Calculated properties

In2SeTe [No. 187] by r2SCAN+D3(BJ) (remark: without LO-TO splitting) -> highest-frequency Γ mode without LO–TO splitting 216 cm-1
C14H14N4O4 [No. 2], under 2 GPa by rVV10 (remark: without LO-TO splitting) -> highest-frequency Γ mode without LO–TO splitting 3160 cm-1